crystal & symmetry & functional & result \\
\hline
Pt4Zn3Si3 (platinum zinc silicide) & P2/m, #10 & PET-OMAD-S (machine-learned potential) & lowest optical phonon at the zone centre (negative if imaginary) 68.25 cm⁻¹ \\
Ni2AsBr & P-6m2, #187 & PBE & volume 17 Å³/atom \\